At the rev-vdW-DF2 level, monoclinic HfZrTi2Te8 (C2/m) shows a mean atomic volume of 28.1 A^3/atom.